Compound; Space group; Functional; Remark; Result
trigonal TaCr₃CN₃; P3m1, No. 156; r²SCAN; -; volume 8.9 Å³/atom
hexagonal Hg₅Ca; P6/mmm, No. 191; PET-OMAD-S (machine-learned potential); without LO-TO splitting; highest zone-center phonon 157 cm-1